Calculated properties

compound & space group & system & expt. & functional & remark & result \\
\hline
Sn2CdSeTe2 & P3m1 & P substituting for Se, 1 in 4 & - & PET-MAD-S 1.6 (machine-learned potential) & - & substitution energy E$_{sub}$ 1.2 eV \\
TlGa3Al4 & R-3m & - & - & DFT-PBEsol & - & volume 18 Å³ per atom \\
defect chalcopyrite CdAl2S4 & I-4 & neutral Al vacancy (site 2 of 2), 35-atom cell, from the pure elements & - & DFT (LDA) & doubtful: it includes the strain energy of another functional's geometry & formation energy 7.0 eV \\
Mg5ZnO6 & C2/m & (100) surface, 6.4 Å film & - & DFT-PBE & - & average nearest-neighbor distance ⟨d$_{NN}$⟩ 2.115 angstrom; distance between the top and bottom atomic planes of the slab 4.376 angstrom; shortest nearest-neighbor distance 2.096 angstrom \\
CaBaS2 & R-3m & (11-20) surface, 6.3 Å film & - & HSE06@PBE & - & calculated electronic band gap 2.5 eV \\
ZnAg$_3$(0001) surface & P6$_3$/mmc & film thickness 11.6 Å & - & DFT (r2SCAN) & doubtful & electronic density of states near the Fermi level (within about 0.2 eV) 0.326 states/eV per atom \\
2H-stannic sulfide & P-3m1 & two-dimensional crystal, N = 4 layers & SnS2 (P-3m1): ionisation energy 6.44 eV (single crystal, 300 K, slight surface contamination, possible band bending, XPS) & PBE0@PBE & - & ionization potential 7.6 eV \\
SnSi$_5$C$_6$ & P3m1 & - & - & DFT-PBE & - & cell parameter a 3.178 angstrom; length of lattice vector c 15.67 angstrom \\
Al$_4$N$_3$P & Pm & neutral vacant Al site (site 4 of 4), +1.5% biaxial strain in the (001) plane of the ordered structure, 32-atom supercell, referenced to the pure elements & - & DFT-PBE & - & formation energy 6.2 eV \\
La$_2$C$_2$IBr & - & two-dimensional crystal & - & DFT-PBEsol & - & work function Φ 4.7 eV \\
MnFe$_7$N$_2$ & P4/mmm & neutral vacant N site, 40-atom cell, μ$_i$ = μ$_i$(pure element) & - & DFT-PBE & - & formation energy 1.4 eV \\
PbSnBr$_4$ & C2/m & two-dimensional crystal, layer number N = 1 & - & rev-vdW-DF2 & - & EA 4.4 eV \\
GeSi$_2$N$_4$ & Pm & neutral vacant Ge site (site 2 of 2), simulation box of 28 atoms & - & DFT-PBEsol & - & avg. 1NN radial relaxation around the defect (+ outward, − inward) 0.042 angstrom; maximum host-atom displacement 0.110 angstrom \\
CuCrS2 & R3m & (11-20) surface, 6.9 Å film & - & DFT-PBEsol & - & work function Φ 4.9 eV \\
alpha-gallia(0001) surface & - & film thickness 4.5 Å & - & revPBE & - & ionization potential 6.0 eV \\
Cr$_2$TiS$_4$(0 0 1) surface & C2/m & film thickness 10.6 Å & - & AM05 & doubtful: it includes the strain energy of another functional's geometry & specific surface energy 0.4 J/m² \\
Al$_{4}$GaInN$_{6}$ & Cm, No. 8 & - & - & DFT-PBEsol & - & average distance between Ga and its 4 nearest neighbours 1.954 angstrom; average distance between In and its 4 nearest neighbours 2.109 angstrom \\
Cr & Im-3m & (110) surface, 8.0 Å film & Cr (bcc, Im-3m): mean surface energy 2.2 J/m² & DFT-PBEsol & doubtful & specific surface energy 3.6 J/m² \\
anatase hafnium dioxide(0 0 1) surface & I4$_1$/amd & film thickness 5.2 Å & HfO2 (phase not stated): electron affinity 2.5 eV & HSE06@PBE & - & EA 1.7 eV \\
HfSiC$_2$(11-20) surface & P3m1 & film thickness 4.9 Å & - & DFT-PBEsol & - & specific surface energy 2.0 J/m² \\
ordered In$_{0.5}$Ga$_{0.5}$S & P-6m2 & neutral vacant In site, simulation box of 32 atoms & - & PBE+D3 & doubtful: the moment doesn't fit the electron count, so bands are partly filled on this k-mesh & calculated largest gap near E$_F$ 0.528 eV; calculated HOMO-LUMO energy gap ΔE$_{HL}$ 0.000 eV \\
ordered Ga$_{0.75}$Al$_{0.25}$As(0 1 0) surface & Cm & film thickness 4.0 Å & - & DFT (LDA) & - & average nearest-neighbor distance ⟨d$_{NN}$⟩ 2.382 angstrom; distance between the top and bottom atomic planes of the slab 2.479 angstrom; shortest nearest-neighbor distance 2.377 angstrom \\
WSSe & - & neutral vacant W site in a sheet, simulation box of 36 atoms & - & DFT (r2SCAN) & doubtful & EA 4.8 eV \\
bismuth triselenide & - & Sb substitutional on Se (3-fold site) in a sheet, dopant: Sb, 4.76% & - & WC & doubtful & work function Φ 5.7 eV \\